MgBe<sub>2</sub>P<sub>2</sub> in P-3m1 by an independent-particle absorption spectrum (r2SCAN, shifted to HSE06's gap) => independent-particle electronic dielectric constant 8.57, static birefringence Δn (IPA) 0.075, static refractive index in the independent-particle approximation 2.93, variation of the optical absorption onset with polarisation 0.17 eV, calculated energy of the absorption threshold above the fundamental gap 2.51 eV